Simulation summary

SnCdLi2S4(010) [Pmn2_1, #31] by DFT-r2SCAN => IP 6.34 eV
Sr2CoN2 [I4/mmm] by DFT-r2SCAN => bulk modulus K 76 GPa
In2PbO5 [Cmcm, #63] by DFT-r2SCAN => net magnetic moment μ 0.00 μB/atom
ZnCdGe2N4 [I-4, #82] by DFT-r2SCAN => mass density 6.43 g/cc, energy relative to competing phases 35 meV atom⁻¹, E_coh per atom 3.84 eV per atom